Calculated properties

Within rev-vdW-DF2, the reaction RuO(C6H6)* → RuO* + C6H6* on Ru(10-15) (remark: this method puts whole depositions too far uphill; a bond is so stretched that an adsorbate may be little more than its pieces) is found to have a ΔE of reaction with adsorbates at infinite separation of -0.35 eV.

Within RPBE//rev-vdW-DF2, the surface reaction NH$_{3}$* + Br* ⟶ NH$_{2}$* + HBr* on the Al/Sc-terminated Al$_{3}$Sc(111) slab (remark: not checked against measurements) is found to have a ΔE of reaction with adsorbates at infinite separation of 1.49 eV.

Within r²SCAN+rVV10//rev-vdW-DF2, RhCl$_{2}$(ads) → RhCl(ads) + Cl(ads) on the Rh(211) surface (remark: this method puts whole depositions too far uphill; the slab's lower magnetic state isn't used) is found to have a ΔE of reaction with adsorbates at infinite separation of -0.36 eV.

the dissociation of adsorbed SiCl2CH3 into adsorbed SiClCH3 and Cl on Ni(111) was studied in optB88-vdW//rev-vdW-DF2 (remark: not checked against measurements), where its ΔE of reaction with adsorbates at infinite separation equals -0.52 eV.

Within RPBE//r²SCAN+rVV10, the etch step *ZrF5 + HF(g) → *ZrF5-F + H (on 1 O) (HF splitting its H-F bond) on fluorinated monoclinic ZrO2(-111), with 18.0 F per nm² (1.33 nm² surface cell) (remark: not checked against measurements; a surface atom is also pulled from its site; the surface is metastable, as it has a lower form) is found to have a reaction energy from separated reactants to product of 0.38 eV.

Within RPBE//rev-vdW-DF2, the dissociation of adsorbed TiI3 into adsorbed TiI2 and I on the Si/Ti-terminated Ti5Si3(0001) surface (remark: this method puts whole depositions too far uphill; its magnetic state may differ from rev-vdW-DF2's; the program warned about an electronic state) is found to have a ΔE of reaction with adsorbates at infinite separation of -0.50 eV.

The reaction C8H18O3P* + H2 → OctPO3H2 + H* at a full inhibitor layer of octylphosphonic acid (bound by OctPO3H2 + OH* → PC8H18O3* + H2O; 0.7 per nm²) on methyl-terminated amorphous SiO$_{2}$ with residual OH (2.8 Si-CH$_{3}$ and 1.4 OH per nm²), a model of SiOCH (1.45 nm² supercell) was studied in HSE06-D3(BJ)//r²SCAN+rVV10 (remark: r2SCAN+rVV10 missed its lab check on layers' densities and losses; one patch of a glass that a learned potential made; the slab may have a lower form), where its reaction energy from the separated reactants to the adsorbed products equals 0.85 eV, its overall reaction energy, separated reactants to separated products equals 1.75 eV and its gaseous product desorption energy equals 0.91 eV.

The reaction O-H* + Hf(MeCp)2Me(OMe) → O-Hf(MeCp)2Me* + MeOH (Hf(MeCp)2Me(OMe) = methoxo(methyl)bis(methylcyclopentadienyl)hafnium) on amorphous HfO$_{2}$ film surface with an areal OH density of 6.7/nm² (1.19 nm² supercell) was studied in ωB97M-V//r²SCAN+rVV10 (remark: not checked against measurements; one patch of a glass that a learned potential made), where its reaction energy from the separated reactants to the adsorbed products equals -0.84 eV, its overall reaction energy, separated reactants to separated products equals -0.14 eV, its ΔE$_{rxn}$ (separated reactants → separated products, surface annealed) equals -0.82 eV and its gaseous product desorption energy equals 0.70 eV.